{"formula": "an O vacancy near the interface of amorphous ZrO2 on amorphous Al2O3", "case": "5.4 Å into the amorphous ZrO2 from interface 1, at a site bonded to 3 Zr, Fermi level at the VBM of amorphous ZrO2, against O2 molecules", "xc": "HISS", "remark": "one site in one model; a lower structure may be missing; not checked against measurements", "formation energy (q = +2) [eV]": -3.32}
{"formula": "nitrogen substituting for oxygen in amorphous InGaZnO₄ with a low density of 4.75 g/cm³", "case": "at an O site originally bonded to Zn at 2.06 Å, In at 2.07 Å, In at 2.09 Å, Fermi level at the conduction band minimum, against ½N2 and ½O2", "xc": "HISS", "remark": "a learned potential made the glass; not checked against measurements, and a related check on crystals missed; one site in one model", "defect formation energy, q = +1 [eV]": 5.85, "defect formation energy, q = -1 [eV]": 3.42}
{"formula": "COH adsorbed at the Si-terminated (011) face of MnP-structured RhSi, with axes b < a < c", "xc": "RPBE//rev-vdW-DF2", "remark": "the same calculation in rev-vdW-DF2 missed its lab check", "energy of formation from CH₄(g), H₂O(g) and H₂(g) [eV]": 3.11}
{"formula": "cyclic C(CC)CCCCHCH adsorbed on the Ru(101̄1) surface", "xc": "RPBE//rev-vdW-DF2", "remark": "the same calculation in rev-vdW-DF2 missed its lab check", "ΔEf [CH₄(g)/H₂(g) reference] [eV]": 11.80}
{"formula": "H atom adsorbed on Mo(321) at a SiCl precoverage of 5.4 nm⁻²", "case": "1.11 nm² cell", "xc": "optB88-vdW//rev-vdW-DF2", "remark": "the same calculation in rev-vdW-DF2 missed its lab check on clean surfaces; an adsorbed state may be short-lived; the layer is metastable", "reaction energy of formation from gaseous H₂ [eV]": -0.56, "change in E_ads with respect to the pristine surface (positive = less strongly bound) [eV]": 0.19}
{"formula": "hydrogen adatom on the (0001) face of Ti₅Si₃ with both silicon and titanium in the terminating layer", "xc": "rev-vdW-DF2", "remark": "this method missed its lab check; the program warned about an electronic state", "reaction energy of formation from gaseous H₂ [eV]": -1.34}
{"formula": "CH₂CH on Ni-terminated delta-Ni₂Si(100) (axes b < a < c)", "xc": "rev-vdW-DF2", "remark": "this method missed its lab check", "ΔEf [CH₄(g)/H₂(g) reference] [eV]": 1.77}
{"formula": "AlH(CH₃)₂F adsorbed on Al-terminated RuAl(100) precovered with 13.0 F per nm²", "case": "1.07 nm² cell", "xc": "rev-vdW-DF2", "remark": "this method missed its lab check on clean surfaces; the surface itself rearranges; the layer rearranges into a higher form than its reference, and a lower one may exist", "formation energy w.r.t. Al(s) + CH₄(g) + HF(g) + H₂(g) [eV]": -0.44}
{"formula": "SiSiSi adsorbed on the Ir(111) surface", "xc": "RPBE//rev-vdW-DF2", "remark": "the same calculation in rev-vdW-DF2 missed its lab check; an adsorbate's atoms are at most weakly bonded to each other; some starts fell apart, so it may be short-lived", "ΔEf [SiH₄(g)/H₂(g) reference] [eV]": -3.37}
{"formula": "Rh(CO)(acac) adsorbed on the (111) facet of Rh", "case": "acac: acetylacetonate", "xc": "RPBE//rev-vdW-DF2", "remark": "the same calculation in rev-vdW-DF2 missed its lab check", "formation energy w.r.t. Rh(s) + CH₄(g) + H₂O(g) + H₂(g) [eV]": 8.43}
{"formula": "CH₃O/MoSi₂(110) (tetragonal phase, Mo/Si-terminated)", "xc": "r²SCAN+rVV10//rev-vdW-DF2", "remark": "the same calculation in rev-vdW-DF2 missed its lab check", "energy of formation from CH₄(g), H₂O(g) and H₂(g) [eV]": 0.30}
{"formula": "Cu(cod) adsorbed on Cu(111)", "case": "cod: 1,5-cyclooctadiene", "xc": "rev-vdW-DF2", "remark": "this method missed its lab check", "formation energy relative to Cu(s), CH₄(g) and H₂(g) [eV]": 7.43}
{"formula": "Al(CH3CH(CH2)CH3)F adsorbed on Al-terminated γ-TiAl(110)", "xc": "rev-vdW-DF2", "remark": "this method missed its lab check", "formation energy w.r.t. Al(s) + CH₄(g) + HF(g) + H₂(g) [eV]": -0.27}
{"formula": "CNC(CH3)NC adsorbed on Co/Si-terminated CoSi(100)", "xc": "r²SCAN+rVV10//rev-vdW-DF2", "remark": "the same calculation in rev-vdW-DF2 missed its lab check; the slab's lower magnetic state isn't used", "energy of formation from CH₄(g), NH₃(g) and H₂(g) [eV]": 6.98}
{"formula": "adsorbed CH₂NH₂ on Al-terminated θ-CuAl₂(001)", "xc": "r²SCAN+rVV10//rev-vdW-DF2", "remark": "the same calculation in rev-vdW-DF2 missed its lab check", "energy of formation from CH₄(g), NH₃(g) and H₂(g) [eV]": 0.39}
{"formula": "interstitial O₂ molecule in amorphous In-Ga-Zn oxide (In:Ga:Zn = 4:2:3)", "case": "at a site beside a void where it rests at charge 0 as a triplet O2 molecule, with O bonded to no metal, and O bonded to In at 2.59 Å, Fermi level at the conduction band minimum, against O2 gas", "xc": "HISS", "remark": "a learned potential made the glass; not checked against measurements, and a related check on crystals missed; without dispersion; one site in one model", "defect formation energy, q = 0 [eV]": 1.01, "defect formation energy, q = -2 [eV]": -0.80}
{"formula": "SiH₃SiHSiH₃ on Si-terminated C54 TiSi₂(111) with a preadsorbed titanium density of 17.6 × 10¹⁴ atoms/cm²", "case": "1.36 nm² cell", "xc": "RPBE//rev-vdW-DF2", "remark": "the same calculation in rev-vdW-DF2 missed its lab check on clean surfaces; an adsorbed state may be short-lived", "ΔEf [SiH₄(g)/H₂(g) reference] [eV]": -1.72, "change in E_ads with respect to the pristine surface (positive = less strongly bound) [eV]": -1.97}
{"formula": "CH₃NCH₂CH(ads) on NiSi(111) with Ni/Si termination", "xc": "optB88-vdW//rev-vdW-DF2", "remark": "the same calculation in rev-vdW-DF2 missed its lab check", "energy of formation from CH₄(g), NH₃(g) and H₂(g) [eV]": 1.48}
{"formula": "a Si vacancy near the interface of Si4O5N2 on Si(001)", "case": "8.9 Å into the Si from interface 2, at a site bonded to 4 Si, Fermi level at the VBM of Si, against Si", "xc": "HISS", "remark": "one site in one model; a nearby site is lower; a lower state of another sort isn't counted; a broken-symmetry spin state; not checked against measurements", "formation energy (q = 0) [eV]": 4.55}
{"formula": "cyclo[C(CH2CH3)(Si)CHCHCHCH] adsorbed on Si-terminated NiSi2(111)", "xc": "r²SCAN+rVV10//rev-vdW-DF2", "remark": "the same calculation in rev-vdW-DF2 missed its lab check", "energy of formation from CH₄(g), SiH₄(g) and H₂(g) [eV]": 7.17}
{"formula": "amorphous indium zinc oxide (2:1 In:Zn) with one O replaced by N", "case": "at an O site originally bonded to Zn at 1.96 Å, Zn at 2.04 Å, In at 2.13 Å, In at 2.20 Å, Fermi level at the conduction band minimum, against ½N2 and ½O2", "xc": "HISS", "remark": "a learned potential made the glass; not checked against measurements, and a related check on crystals missed; a single hole may be bound too weakly; one site in one model", "defect formation energy, q = 0 [eV]": 5.21}
{"formula": "near-interface N vacancy in SiO₂/Si₃N₄", "case": "6.2 Å into the amorphous Si3N4 from interface 2, at a site bonded to 3 Si, Fermi level at the VBM of amorphous Si3N4, against N2 molecules", "xc": "HISS", "remark": "one site in one model; not converged with the cell's size; not checked against measurements", "formation energy (q = -4) [eV]": 20.61}
{"formula": "Al(C2H5)I adsorbed on Al-terminated Al3Ti(110)", "xc": "rev-vdW-DF2", "remark": "this method missed its lab check", "formation energy w.r.t. Al(s) + CH₄(g) + HI(g) + H₂(g) [eV]": -0.99}
{"formula": "near-interface oxygen vacancy in a-Al₂O₃/a-In₃GaZn₂O₈", "case": "2.0 Å into the amorphous Al2O3 from interface 1, at a site bonded to 2 Al + 1 In, Fermi level at the VBM of amorphous In3GaZn2O8, against O2 molecules", "xc": "HISS", "remark": "one site in one model; a nearby site is lower; a lower state of another sort isn't counted; a lower structure may be missing; not checked against measurements", "formation energy (q = +2) [eV]": -1.72}